Computed values

* bare Ir(111), surface Ir atom (bonded to 9 Ir, and to Cl of the adsorbate; level with the adsorbate-free surface's top heavy atom; one of 6 alike) beside reacted PCl3 (split into ClP (on Ir) and 2 × Cl (on Ir)), coverage 0.98 per nm²: r2SCAN+rVV10 (remark: other products may be lower) minimum Ir–Ir bond length 2.62 Å, maximum Ir–Ir bond length 2.79 Å, surface–adsorbate Ir–Cl bond length 2.50 Å